Calculated properties

[GGA-PBEsol] ordered Mg0.75Zn0.25O in No. 12: harmonic mean of the directional hole effective masses = 1.196 m_0